Calculated properties

| crystal | case | theory | remark | electromechanical coupling kt² [%] |
|---|---|---|---|---|
| wurtzite ZnO with Al on 4.17% of the cation sites and compensating vacancies on 2.08% of the cation sites | stress-free, one quasi-random Zn45Al2O48 cell | hybrid DFT (HSE06) | not checked against measurements | 7.8 |
| wurtzite ZnO with 16.7% Li and 16.7% Ga on the cation sublattice | stress-free, one quasi-random Zn32Li8Ga8O48 cell | DFT-PBEsol | not checked against measurements | 8.4 |
| wurtzite Zn0.67Mg0.33O with Si on 4.17% of the cation sites and compensating vacancies on 4.17% of the cation sites | stress-free, one quasi-random Zn28Mg16Si2O48 cell | DFT-PBEsol | not checked against measurements | 13.3 |
| Cd-substituted wurtzite ZnS (41.7% cation-site substitution) | stress-free, one quasi-random Zn28Cd20S48 cell | hybrid DFT (HSE06) | not checked against measurements | 0.8 |